{"formula": "ThGeSe", "sg": "#139", "case": "Bi_Ge, 1 out of 10", "xc": "DFT-r2SCAN", "substitutional energy [eV]": 0.36}